orthorhombic Ti5Pb (Cmmm), +0.5% biaxial strain parallel to (001)
functional: PBEsol
volume: 17.7 Å³ per atom

tetragonal Ga8Pb (I4/mmm)
functional: r2SCAN
volume: 19.8 Å³ per atom

hexagonal GaB2 (P6/mmm)
functional: LDA
theoretical band gap: 0.00 eV

CdZnSnO4 (P2/m)
functional: HLE16
effective mass of electrons: 0.26 m_e

orthorhombic TaV2C2 (Immm)
functional: RPA@r2SCAN
enthalpy of formation: -0.58 eV atom⁻¹

orthorhombic PbHg3Te4 (Amm2), ordered, space group Amm2
functional: PBEsol
volume: 37.4 Å³ per atom

tetragonal GeTa2C2Sn (I-4m2)
functional: PBEsol
density of electronic states g(E) within roughly 0.2 eV on either side of the Fermi level: 0.819 states/eV per atom

3R-Nb2CS2
functional: mBEEF
density of electronic states g(E) within roughly 0.2 eV on either side of the Fermi level: 0.311 states/eV per atom

orthorhombic V3In (Cmcm)
functional: r2SCAN
bulk modulus B: 142 GPa

tetragonal MnFeCo3Ni3 (P4mm), +1.2% biaxial strain parallel to (001)
functional: LDA
magnetization M: 1.20 μB/atom

MgZrCo2 (Fm-3m)
functional: EAM (force field)
volume: 16.0 Å³ per atom

tetragonal BaAl2ZrO6 (P4/mmm), external pressure of 10 GPa
functional: PBEsol
theoretical E_g^dir: 2.161 eV